The band of the Si-O stretch of O bonded to Hf and Si (the higher in wavenumber of 2 such; one mode per cell) at the reacting site before the step O-H* + (O)2Hf(C5H5)(NMe2)* → (O)3Hf(C5H5)* + HNMe2 (earlier: HfCp(NMe2)3 binds at O-H and loses NMe2 as HNMe2, then the grafted group loses NMe2 as HNMe2 to another O-H) on a-SiO2 surface at a coverage of 4.1 OH/nm² (cell area 1.5 nm²) was studied in rev-vdW-DF2 (remark: one small patch, and a learned potential made the glass), where its average length of the stretching bonds equals 1.621 angstrom.

Within DFT-r2SCAN, FLi in Fm-3m, No. 225 (shear plane (001), shear direction [110], remaining stresses zero) is found to have an energy increase ΔE relative to the unsheared crystal at 1.4% shear strain of 0.4 meV per atom, an energy increase ΔE relative to the unsheared crystal at 3.5% shear strain of 2.1 meV per atom, an energy increase ΔE relative to the unsheared crystal at 7% shear strain of 8.1 meV per atom, an energy increase ΔE relative to the unsheared crystal at 10.5% shear strain of 18.0 meV per atom, an energy increase ΔE relative to the unsheared crystal at 14% shear strain of 31.3 meV per atom and an energy increase ΔE relative to the unsheared crystal at 17.5% shear strain of 47.4 meV per atom.

gaseous CuCp(NCMe) (name: (acetonitrile)(cyclopentadienyl)copper) was studied in binary-encounter-Bethe (BEB) theory on G0W0 levels//ωB97X-D3(BJ) (remark: not checked against measurements), where its Maxwellian EII rate coefficient at kT_e = 2 eV equals 1.5e-15 m³/s, its Maxwellian EII rate coefficient at kT_e = 3 eV equals 7.9e-15 m³/s, its Maxwellian EII rate coefficient at kT_e = 5 eV equals 3.8e-14 m³/s and its Maxwellian EII rate coefficient at kT_e = 10 eV equals 1.7e-13 m³/s.

Within DFT-r2SCAN, interstitial nitrogen diffusion in Si2Ta in P6222, No. 180 ((001) in-plane diffusion, highest-lying saddle configuration, nitrogen neighboured by 1 Si and 2 Ta) (remark: rough, from a coarse k-mesh) is found to have a relaxation volume of 11.6 Å^3.

An oxygen vacancy paired with a calcium-for-hafnium substitution in monoclinic HfO2 in P21/c, No. 14 (charge +1, spin 1/2, on the O site with 3 Hf at a mean 2.08 Å, about C1 symmetry, nucleus: Hf with 7 O at 2.02 to 2.24 Å, 2.12 Å from the atom with the most spin) was studied in DFT-HSE06 (remark: this charge is never the stable one; the isotropic part lacks core polarization), where its isotropic hyperfine coupling constant of ¹⁷⁷Hf equals -18.4 MHz and its dipolar ¹⁷⁷Hf hyperfine coupling constant T (A∥ = a_iso + 2T) equals -0.62 MHz.

Within HISS, arsenic on the gallium site near the interface of Al2O3 on cation-terminated In0.5Ga0.5As(001) (3.1 Å into the In0.5Ga0.5As from interface 1, its upper cation-terminated (001) face against Al2O3) (remark: one site in one model; shallow levels aren't counted; the defect moves or rebonds away from this site) is found to have an equilibrium charge state with EF = E_VBM of In0.5Ga0.5As of 2 e and a lowest-energy charge state with the Fermi level at the In0.5Ga0.5As CBM of 0.00 e.

Gallium diffusion by exchange with a vacancy in CW in P-6m2, No. 187 (occupying the C lattice site, associated with a missing C atom) was studied in DFT-r2SCAN, where its q_Bader(Ga) at the transition state equals -0.37 e, its magnetic moment of Ga at the transition state equals 0 μ_B, its defect relaxation volume in the saddle-point configuration equals 12.1 Å^3, its minimum Ga-W distance at the transition state equals 2.32 angstrom and its minimum Ga-C distance at the transition state equals 2.86 angstrom.

A tungsten-for-indium substitution paired with a hafnium-for-indium substitution in GaInO4Zn in P2/m, No. 10 (ordered cations, on the In site with 6 O neighbours (mean 2.19 Å) and the In site with 6 O neighbours (mean 2.19 Å), spin 1 μB at q = +3 and 2 μB at q = +2, metastable configuration at q = +3) was studied in HISS (remark: the pair isn't bound at some charges; from an extrapolated curve; such barriers missed their lab check, and real ones can be far lower), where its electron capture barrier Eb (classical, CCD, initial charge state q = +3) equals 0.02 eV.

Within r2SCAN+rVV10, the ligand transfer F* + TiCl4 → Cl* + TiFCl3, which hands Cl to a top Cd atom (originally bonded to 7 F) on CdF2 (111) (1.50 nm² surface cell) is found to have a q_Bader(F, reacting atom) at the TS of -0.68 e, a q_Bader(Ti, reacting atom) at the TS of 2.15 e and a q_Bader(Cl, reacting atom) at the TS of -0.62 e.

Within r2SCAN+rVV10, free-standing monolayer 1H-MoS2 with one Re_Mo substitutional defect and one adsorbed Sn atom (remark: not checked against measurements; a trap on the path costs more to leave) is found to have an out-of-plane migration barrier through the layer from the landing site of 5.13 eV.

Within rev-vdW-DF2, a cluster of 2 Nb atoms on Si(111) with each top Si atom bonded to one CH3 (adsorption only, no surface reaction) (remark: the same calculation in r2SCAN+rVV10 missed its lab check; rests on an intact structure that is metastable against reacting with the surface) is found to have an energy of the non-flat (heaped or upright) geometry referenced to the flat-lying geometry of 0.24 eV.

Within optB88-vdW//rev-vdW-DF2, Si3H8 adsorbed on Si-terminated tetragonal WSi2(112) precovered with 12.9 O per nm² (1.24 nm² cell) (remark: the same calculation in rev-vdW-DF2 missed its lab check on clean surfaces; the surface itself rearranges; it may split as it lands; may include a further rebuilding of the surface) is found to have an adsorption energy (negative values indicate binding) of -0.94 eV and an adsorption energy relative to that on the clean surface (positive = destabilized) of -0.30 eV.

SiGe (F-43m) at a substitutional Mg doping level of 3.7×10²⁰ cm⁻³ (Ge-site dopant fraction x = 1.56%) (ordered alloy phase, periodic dopants in the neutral charge state, undoped r2SCAN lattice vectors, spin-orbit effects omitted) was studied in LAK on r2SCAN geometries (remark: not checked against measurements; its carriers are neither clearly free nor bound; the valence band edge is ill-defined), where its calculated centre of gravity of the minority-spin impurity band in the band gap above the top of the valence band equals 0.19 eV, its calculated minority-spin in-gap impurity band minimum (energy above the VBM) equals 0.08 eV, its calculated upper limit of the minority-spin band of impurity gap states above the valence-band maximum (VBM) equals 0.34 eV, its minority-spin in-gap impurity band filling equals 11 %, its Mg site-projected character of the minority-spin impurity band (IB) within the bandgap equals 5 % and its fraction of the minority-spin in-gap impurity band localized on the nearest neighbors of Mg equals 29 %.

An ordered monolayer of the amine C10H6F17N (R-NH2 → RNH2*, R = 1H,1H,2H,2H-perfluorodecyl) on clean Co(0001) (packing density 3.81 molecules/nm², 2 per supercell) was studied in rev-vdW-DF2 (remark: this kind of calculation missed its lab check), where its film thickness from the topmost atom of the uncoated substrate to the topmost atom of the monolayer, ignoring hydrogen equals 14.2 angstrom.

the reaction Pt(MeCp)(CH3)3(g) + 9 N2H4(g) → Pt(s) + 9 HCN(g) + 8 H2(g) + 9 NH3(g) was studied in ωB97M(2) with measured sublimation enthalpies (remark: the same calculation in ωB97M-V missed its lab check), where its ΔHr at 298 K equals -2.35 eV.

An O atom (bonded to 4 Zn at 1.93 to 2.04 Å) in a-InZnO (In:Zn = 1:5) (melt-quench model no. 3, without defects) was studied in r2SCAN with semicore states (remark: such values missed their lab check; a learned potential made the glass), where its C_Q(¹⁷O) equals 1.73 MHz.

Hydrogen at an interstitial site paired with a copper vacancy in Cu2O in Pn-3m, No. 224 (charge 0, C3v symmetry, local vibrational mode: the 3rd highest of 5, mostly of atoms other than the defect's H, in a phonon gap) was studied in DFT-r2SCAN (remark: its lab check passed, but had no case like this; may depend on the cell's size and k-points), where its harmonic frequency equals 487 1/cm and its ω_harm (defect H → D) equals 480 1/cm.

a parallel-plate capacitor of wurtzite-type Al0.67Sc0.33N(0001) with both Pt(111) plates grounded (8 cation planes thick, ordered alloy with zigzag chains of the rarer cation, fcc Pt strained to fit the film, abrupt single-domain model, polarized from bottom to top, with one added H atom in the layer of cation plane 4 from the bottom, one per 55 Å², neutral cell, planes counted from the interface that the polarization points away from) was studied in r2SCAN+rVV10 (remark: not checked against measurements), where its layer-resolved out-of-plane cation–anion polar shift (cation layer 7) equals 0.55 angstrom and its layer-resolved out-of-plane cation–anion polar shift (cation layer 8) equals 0.60 angstrom.

Within r2SCAN+rVV10, the ligand transfer O* + SOBr2 → O-SOBr* + Br*, which hands Br to a top Mg atom (originally bonded to 5 O) on (100)-oriented MgO with a clean surface (1.41 nm² surface cell) (remark: not checked against measurements) is found to have an initial-state adsorption energy E_ads (negative values indicate binding) of -1.81 eV.

gaseous SeCl(OMe) (name: chloro(methoxo)selenium) was studied in binary-encounter-Bethe (BEB) theory on G0W0 levels//ωB97X-D3(BJ) (remark: this method missed its lab check), where its σ_max (total electron-impact ionization) equals 12.2 Å².

Within TASK on r2SCAN geometries, CdTe (F-43m) at a substitutional N doping level of 4.5×10²⁰ cm⁻³ (Te-site dopant fraction x = 3.12%) (ordered neutral dopants, r2SCAN+rVV10 lattice parameters of the pristine host, spin-orbit coupling neglected) (remark: not checked against measurements) is found to have an impurity scattering potential for holes (rms matrix element times cell volume) at q = 0.48 Å⁻¹ and 0.18 eV from the valence band edge of 55 eV Å³.

He trapped at a vacancy of Si in RuSi in Pm-3m was studied in PBEsol on rescaled r2SCAN geometries (remark: not checked against measurements), where its log10 of the vacancy concentration per host atom required to trap 50% of the He at 100 °C equals -59.6, its log10 of the vacancy concentration per host atom required to trap 50% of the He at 400 °C equals -32.9 and its log10 of the vacancy concentration per host atom required to trap 50% of the He at 800 °C equals -20.5.

Within DFT-r2SCAN, an O atom (bonded to 2 Ga and 1 Zn; 3.13 Å from the defect) at an O vacancy (charge +2; the missing O was bonded to 2 In and 1 Ga; nearest metals Ga at 2.4 Å, In at 2.4 Å, In at 2.4 Å, Zn at 3.0 Å and In at 3.6 Å) in a-InGaZnO (In:Ga:Zn = 1:2:1) (remark: not checked against measurements; a learned potential made the glass; without the cell's charged background, about 0.2 eV higher per unit of positive charge; with the core hole its sign may differ) is found to have an initial-state ΔBE(O 1s) vs. the O mean in the defect-free film of 0.45 eV and a ΔEB(O 1s, initial state) with respect to the same site in the defect-free cell of 0.75 eV.

Within HSE06 on r2SCAN geometries, a Zn atom (neighbours O at 1.87, 1.91 and 1.96 Å; nearest metal Ga at 3.02 Å; 2.51 Å from the defect) at an O vacancy with one H 2.2 Å away (charge 0; as H on metal; the missing O was bonded to 2 Ga and 1 Zn; the metals nearest to the vacant site are Ga at 1.9 Å, Zn at 2.5 Å, Ga at 2.7 Å, Zn at 3.1 Å and Zn at 3.2 Å) in a-InGaZnO (In:Ga:Zn = 1:1:2) (remark: not checked against measurements; a learned potential made the glass; the isotropic part lacks core polarization; this form is never the stable one in HSE06) is found to have a ⁶⁷Zn isotropic hyperfine parameter A_iso of 22.1 MHz, a ⁶⁷Zn hyperfine principal value (smallest in magnitude) of 18.9 MHz, a principal ⁶⁷Zn hyperfine coupling constant of intermediate magnitude of 20.3 MHz and a principal ⁶⁷Zn HFCC (largest in magnitude) of 27.1 MHz.

Within binary-encounter-Bethe (BEB) theory on Hartree-Fock orbitals with an ωB97M-V threshold, gaseous NiF3 (name: nickel trifluoride) (remark: not checked against measurements; its ionization threshold is unsure) is found to have a Maxwellian EII rate coefficient at kT_e = 2 eV of 9.5e-18 m³/s and a Maxwellian EII rate coefficient at kT_e = 3 eV of 1.7e-16 m³/s.

CH3CCH_ads → CH3CC_ads + H_ads on aluminum-terminated NiAl(100) was studied in r2SCAN+rVV10//rev-vdW-DF2 (remark: the same calculation in rev-vdW-DF2 missed its lab check), where its activation barrier relative to the adsorbed reactant equals 1.18 eV and its Ea,app (from the gas-phase reactant) equals -1.78 eV.

the tetragonal (P42/nmc) phase of Hf0.5Zr0.5O2 with cation-site Sc on 6.25% of cation sites and anion-site H on 3.12% of anion sites (σ = 0, single SQS configuration, Hf15Zr15Sc2O62H2) was studied in HSE06 on r2SCAN+rVV10 geometries (remark: not checked against measurements), where its calculated band gap (counting any defect levels) equals 5.38 eV.

An ordered monolayer of the carboxylic acid C3H6O2 (R-COOH → RCOO* + H*, R = ethyl, H* on a surface anion) on adsorbate-free wurtzite-structure ZnO(10-10) (packing density 3.98 molecules/nm², 2 per supercell) was studied in BEEF-vdW on rev-vdW-DF2 geometries (remark: this kind of calculation missed its lab check; such changes were mostly too negative), where its work function shift ΔΦ on coating (vacuum-level step, excluding band bending) equals -0.52 eV.

Within PBE0-D3(BJ)//ωB97X-D3(BJ), the gas-phase addition W((CH3)3CN)2(N(CH3)2)2 + SiH2Cl2 → W(SiH2ClNC(CH3)3)((CH3)3CN)(N(CH3)2)2Cl (remark: not checked against measurements) is found to have an enthalpy of the singlet transition state relative to the separated reactants at 298 K of 22.1 kJ/mol.

An In atom (bonded to 6 O; 2.53 Å from the defect) at an O vacancy (charge +2; the missing O was bonded to 2 In and 1 Ga; nearest metals Ga at 2.3 Å, In at 2.5 Å, In at 2.5 Å, Ga at 2.6 Å and In at 2.9 Å) in a-InGaO (In:Ga = 3:1) was studied in DFT-r2SCAN (remark: such values missed their lab check, which had only other elements; a learned potential made the glass), where its nuclear quadrupole interaction constant C_Q(¹¹⁵In) equals -277 MHz and its EFG asymmetry parameter η equals 0.46.

the reaction SiH2I2* → SiHI2* + H* on Co/Si-terminated CoSi(100) precovered with 5.1 I per nm² (1.17 nm² cell) was studied in harmonic transition-state theory on RPBE//rev-vdW-DF2 (remark: the layer rearranges into a higher form than its reference, and a lower one may exist; the search may have missed a lower arrangement of the layer), where its log10 of the reverse rate constant in s⁻¹ at 300 °C, per site at unit coverages equals 10.7.

Manganese diffusion by exchange with a vacancy in NNb2 in P-31m, No. 162 (substitutional on the Nb site, paired with a Nb vacancy, chemical potentials limited by the elemental phases or spontaneous vacancy formation, competing compounds neglected) was studied in PBEsol on r2SCAN geometries (remark: the same calculation in r2SCAN missed its lab check; diffusion in real samples may be far faster), where its Q with thermal equilibrium vacancies (Nb-rich limit) equals 5.53 eV and its Q with thermal equilibrium vacancies (N-rich limit) equals 3.92 eV.